1. theta-Al2O3, magnesium substituting for aluminum, charge 0, spin 1/2, on the Al site with 6 O at a mean 1.93 Å, about C1 symmetry, nucleus: O with 3 Al at 1.77 to 1.87 Å, 2.64 Å from the atom with the most spin: hybrid DFT (HSE06) (remark: HSE06, which gave the structure, may spread the hole too far) atomic p spin population ρp (PAW sphere) 0.046 electrons
2. (101) surface of α-cristobalite SiO2 with 4.9 Q³ silanols/nm², band of the bend of OH bonded to Si (mixed with the Si-O stretch of OH bonded to Si; motion of the slab's own bonds; the lower in wavenumber of 2 such; 4 modes per cell) at the reacting site before the step O-MoOCl3* + H2O → O-MoOCl2(OH)* + HCl (earlier: MoOCl4 binds at O-H and loses Cl as HCl), cell area 1.6 nm²: r²SCAN+rVV10 (remark: such values missed their lab check in r2SCAN+rVV10) harmonic wavenumber of the lowest mode in the band 865 cm-1, harmonic wave number of the uppermost mode in the band 906 cm-1, harmonic frequency (E ⊥ surface) 902 cm-1, harmonic wavenumber for an electric field parallel to the surface 881 cm-1
3. wurtzite GaN (P63mc), Be on Ga's site next to a vacancy of Ga, charge -1, spin 3/2, about C1 symmetry, nucleus: Ga with 4 N at 1.93 to 1.96 Å, 4.75 Å from the atom with the most spin: hybrid DFT (HSE06) (remark: the isotropic part lacks core polarization) gallium-69 contact hyperfine constant -32.7 MHz, anisotropic part (A∥ − a_iso)/2 of the ⁶⁹Ga hyperfine interaction 0.38 MHz
4. free-standing SnO2(110) thin film (rutile, P42/mnm, 4 cation layers), 2×1 in-plane cell, uptake of 2 NH3 per face per 43 Å²: r²SCAN+rVV10 (remark: not checked against measurements) average net cation charge from Bader analysis in cation layer 1 from the surface, mean of both surfaces 2.55 e, average net cation charge from Bader analysis in cation layer 2 from the surface, mean of both surfaces 2.60 e
5. the reaction SiHCl3* → SiCl3* + H* on Ni/Si-terminated NiSi(111) precovered with 1.9 Me-amd per nm², 1.54 nm² cell, Me-amd: N,N'-dimethylacetamidinate: r²SCAN+rVV10//rev-vdW-DF2 (remark: the same calculation in rev-vdW-DF2 missed its lab check on clean surfaces' barriers; the layer rearranges into a higher form than its reference, and a lower one may exist; the search may have missed a lower arrangement of the layer) activation barrier relative to the adsorbed reactant 0.63 eV
6. amorphous In-Ga-Zn oxide (In:Ga:Zn = 1:1:2), O atom (bonded to 3 In and 1 Zn; 3.77 Å from the defect) at interstitial H (charge +1; as a hydroxyl; nearest metals Ga at 2.5 Å, Zn at 2.6 Å, Ga at 2.7 Å, In at 2.7 Å and In at 2.8 Å): HSE06 on r²SCAN geometries (remark: such values missed their lab check; a learned potential made the glass; includes a lasting rearrangement of the glass) ¹⁷O NMR quadrupolar coupling parameter C_Q -2.41 MHz
7. Mo(110), with half a layer of O in threefold hollows (2×1), band of the symmetric N-H stretch of NH2 bonded to Mo and N (one mode per cell) at the reacting site after the step N2H4 → NHNH2* + H* (N2H4 dissociates at a bond to H), 1.1 nm² cell: rev-vdW-DF2 (remark: not checked against measurements; the product may have lower forms) infrared intensity I⊥ (per cell, field perpendicular to the surface plane) 1.0 km/mol
8. wz-AlN:Be,Ti with 8.33% Be and 8.33% Ti as percentages of all cation sites, cell and ions relaxed to zero stress, single Al40Be4Ti4N48 SQS cell: HSE06 on r²SCAN+rVV10 geometries (remark: this method missed its lab check) calculated band gap Eg (counting any defect levels) 3.29 eV
9. A-type La2O3, zirconium-germanium pair (Zr_La–Ge_La), charge -2, atom: O with 1 Zr at 2.03 Å and 2 La at 2.32 to 2.33 Å, 2.0 Å from the defect: DFT (r2SCAN) ground-state q_Bader(O) -1.32 e, Bader charge difference Δq of O (defective minus pristine crystal) 0.05 e
10. the aqueous cleavage of the Si-O bond of Si(CF3)(OH)2-OSiH3 (a cluster model of a low-k film or a silane's monolayer) by HF with H3O⁺, 3 further explicit waters, etchant at 1 mol/L, its parts already together, associative path: ωB97M-V/SMD//B3LYP-D4 (remark: this method missed its lab check) ΔGRC relative to isolated reactants (T = 25 °C) 23.1 kJ/mol, relative Gibbs energy of TS1 (Si-F bond forming and H transfer, 25 °C, separated reactants taken as zero) 37.5 kJ/mol, free energy of intermediate 1 (adduct) at 25 °C with respect to the separated reactants 19.5 kJ/mol, G_rel of intermediate 2 (adduct, 25 °C, reference: reactants at infinite separation) 27.7 kJ/mol, Gibbs free energy of TS3 (Si-O bond cleavage) relative to the separated reactants at 25 °C 28.3 kJ/mol, Gibbs free energy of the product complex relative to the separated reactants at 25 °C 17.0 kJ/mol
11. hexagonal BN, magnesium substituting for boron, total magnetic moment 2 μB for q = +1 and 1 μB for q = 0: hybrid DFT (HSE06) (remark: it has rearranged away from the named sites; such values missed their lab check) Franck–Condon shift dFC in charge state +1, from the geometry of charge state 0 0.56 eV, Huang–Rhys factor in charge state +1, starting from the geometry of charge state 0 11, effective phonon energy at charge +1, +1/0 configuration coordinate 42 meV, Franck–Condon shift dFC in charge state 0, from the geometry of charge state +1 0.59 eV, Huang–Rhys factor in charge state 0, starting from the geometry of charge state +1 11, effective phonon energy at charge 0, +1/0 configuration coordinate 44 meV
12. dissociation of adsorbed WO2Cl2 into adsorbed WOCl2 and O on I-covered, Si-terminated tetragonal WSi2(112) (5.6 I nm⁻²), surface cell area 1.24 nm²: rev-vdW-DF2 (remark: this method missed its lab check on clean surfaces' barriers; the surface itself rearranges; counts from the reactant's rearranged layer; the top may be too high, as its layer is in a higher form than the reactant's; may include a further rebuilding of the surface) transition-state level on the energy profile, with the gas-phase reactant as zero -0.52 eV, coverage-induced shift of the transition-state energy from its clean-surface value, both relative to the gas phase 1.33 eV
13. monoclinic HfO2, rhodium substituting for hafnium, charge +1, spin 1, about C1 symmetry, nucleus: O with 1 Rh at 2.14 Å and 3 Hf at 2.17 to 2.37 Å, 2.14 Å from the atom with the most spin: hybrid DFT (HSE06) principal component of A(¹⁷O) with the smallest absolute value 0.09 MHz, intermediate-magnitude principal value of the ¹⁷O hyperfine tensor 0.98 MHz, largest-magnitude principal value of the ¹⁷O hyperfine tensor -10.0 MHz, core-polarization contribution to the ¹⁷O isotropic hyperfine coupling constant 1.99 MHz
14. YF3(010) with a single YF3 unit added, reaction Y* + 3 F* + 3 HCl(g) → YCl3(g) + 3 HF(g) at the added Y atom (originally bonded to 6 F), 1.66 nm² surface cell: r²SCAN+rVV10 (remark: this method missed its lab check on which materials etch) overall reaction energy per atom removed 3.61 eV
15. ZrSi2 (Cmcm, no. 63), freestanding 0.55 nm (001) film, 3-layer slab at 300 K, current in the [100] direction: PBEsol on rescaled r²SCAN geometries (remark: not checked against measurements) conductance per unit width in the ballistic limit 5.22 G₀/nm, specific ballistic conductance Gb/A 0.742 ×10¹⁵ S/m², per-area ballistic conductance ratio (G/A)/(G/A)_bulk 2.18, bulk-normalized conductivity (CRTA, same τ as bulk) 1.91
16. third transition state in the aqueous cleavage of the B-O bond of B(OH)2-OSi(OH)3 (a cluster model of borosilicate glass) by HF, 6 further explicit waters, etchant at 1 mol/L, associative path; at this point: B-O breaks: ωB97M-V/SMD//B3LYP-D4 B(central)–O(leaving) Wiberg index 0.29, partial charge on the central B from IAO population analysis 0.99 e, IAO charge on the leaving O -0.83 e
17. interstitial Ti in a-SiCN:H with 39 at.% H, defect charge 0, energetically preferred site of each cell, arithmetic mean over cells: DFT (r2SCAN) (remark: not checked against measurements; the glass is a bond-switching model) solution energy referenced to bulk Ti 0.50 eV, solution energy (atomic Ti reference) -4.14 eV
18. uncovered (110) face of tungsten, C atom (bonded to 3 H and C; one of 2 alike) of intact adsorbed SiMe3(NEt2), adsorbate coverage of 0.88 per nm²: r²SCAN ΔSCF on r²SCAN+rVV10 geometries (remark: not checked against measurements; the hole is probably overscreened in this small cell; a charge-transfer final state, so the main line may lie higher) core-level C 1s binding-energy shift (relative to C bonded to 3 H and C in gaseous SiMe3(NEt2), after adding the adsorbate-free surface's work function) 0.17 eV, final-state (screening) part of the C 1s shift (relative to C bonded to 3 H and C in gaseous SiMe3(NEt2), after adding the adsorbate-free surface's work function) -1.79 eV
19. CH3NC(CH2)NCH2 adsorbed on Al/Cu-terminated η2-CuAl(001) (axes b < c < a): rev-vdW-DF2 (remark: this method missed its lab check) E_f [CH4(g)/NH3(g)/H2(g) reference] 3.47 eV
20. cyclo[CCCHCHCHCH]* on Si-terminated Mo5Si3(110): r²SCAN+rVV10//rev-vdW-DF2 (remark: the same calculation in rev-vdW-DF2 missed its lab check) formation energy relative to CH4(g) and H2(g) 6.92 eV
21. amorphous mixed oxide of indium, gallium and zinc in the atomic proportions 3:2:1, In atom (bonded to 5 O; to 6 O without the defect; 3.09 Å from the defect) at interstitial H (charge -1; as a hydroxyl; nearest metals Ga at 2.3 Å, Ga at 2.5 Å, In at 2.6 Å, In at 3.1 Å and In at 3.2 Å): DFT (r2SCAN) (remark: not checked against measurements; a learned potential made the glass; metals trap two of the electrons, and in HSE06 such forms are almost never as stable as charge +1; includes a lasting rearrangement of the glass; without the cell's charged background, about 0.2 eV higher per unit of positive charge; with the core hole its sign may differ) ΔEB(In 1s, initial state) with respect to the pristine-film In average 0.08 eV, initial-state In 1s core-level binding energy shift relative to the same atom in the defect-free structure -0.14 eV
22. missing nitrogen atom near the interface of Al0.25Ga0.75N coherently grown on GaN(0001), 4.2 Å into the GaN from interface 1, the Ga face, (0001), of GaN against Al0.25Ga0.75N, total charge +2, reaction: H in the N vacancy → the vacancy + H on a nearby anion: r²SCAN + transition-state theory with a kT/h prefactor (remark: one path at one site in one model; not checked against measurements) decadic logarithm of the forward rate constant in 1/s, corrected for zero-point energy, at 125 °C -16.4, decadic logarithm of the forward rate constant in 1/s, corrected for zero-point energy, at 400 °C -4.2
23. Ni atom inserted into amorphous Al3O3N, charge: +1, configurational average over supercells: DFT (r2SCAN) (remark: not checked against measurements; a learned potential made the glass; a lower path may be missing; the glass settles at the lowest site, which raises the barrier) barrier for 10 Å migration out of its deepest site 1.99 eV
24. fluorinated anatase TiO2(101), with 5.2 terminal F and 5.2 bridging F per nm², etch step *TiF2 + HF(g) → *TiF2-F + H (on 1 O) (HF splitting its H-F bond), 1.16 nm² cell: r²SCAN+rVV10 highest occupied orbital energy of the initial slab on the absolute vacuum scale -9.69 eV, vacuum-referenced lowest unoccupied eigenvalue of the slab prior to the step -6.76 eV, change Δp in the outward component of the cell's electric dipole moment from the starting surface to the activated complex -0.02 e Å